Calculated properties

- D022 VNi$_{3}$ (I4/mmm, No. 139), P = 4.5 GPa: PBE calculated band gap 0.0 eV